Calculated properties

formula, space group, theory, remark, formation enthalpy [eV atom⁻¹]
ordered Sn0.75Ge0.25Se, R3m, PBE, doubtful: it includes the strain energy of another functional's geometry, -0.4